Calculated properties

r2SCAN+U+rVV10 predicts that MnFeO<sub>3</sub>H (space group P-1, #2) has a total magnetic moment per atom of 0.00 μ_B/atom.